Calculated properties

crystal; space group; theory; result
Mg2Pd8Te; Immm; DFT-r2SCAN; enthalpy of formation -0.4 eV atom⁻¹
Ba2Pd2Sb; C2/c; r²SCAN+rVV10; "average QTAIM charge of Ba 1.18 e; average QTAIM charge of Pd -0.80 e; average QTAIM charge of Sb -0.77 e"
NaHgIF2; P21/m; r²SCAN + spin-orbit coupling; "SOC-induced valence-band spin splitting 0.00 meV; VB spin-splitting coefficient α 0.00 eV Å; conduction-electron spin splitting 0.00 meV; conduction-band spin-splitting constant α 0.00 eV Å"
PaCrBiO6; P-31c, No. 163; DFT-r2SCAN; volume per atom 14 Å³/atom